{"formula": "OH-covered m-ZrO2(001) with 7.5 nm⁻² bridge-bonded OH, after one-for-one Cl-for-OH exchange of 5.6 OH nm⁻²", "case": "cell area 1.07 nm²", "xc": "r²SCAN+rVV10", "remark": "from a provisional projection", "arithmetic mean of the Cl-Zr ICOHP over added Cl atoms bonded to 2 Zr [eV]": -2.98, "mean Cl-Zr bond order (ICOBI) for added Cl bonded to 2 Zr": 0.47}